Computed values

zinc-blende gallium(III) arsenide (No. 216), Pt(Ga) center, charge +1, spin 1, about Cs symmetry, nucleus: As with 4 Ga at 2.45 to 2.46 Å, 6.2 Å from the atom with the most spin, mean of 2 alike, the lower in isotropic coupling's size of 2 such | HSE06 (remark: the ground state is unsure; sensitive to the k-mesh) | quadrupole coupling constant e²qQ/h of ⁷⁵As: 11.2 MHz | quadrupole asymmetry parameter: 0.78 | spin density integrated over the atom's Voronoi cell: 0.036 electrons | s-orbital spin population in the atom's PAW sphere: 0.001 electrons | p-projected spin magnetization within the atom's PAW sphere: 0.021 electrons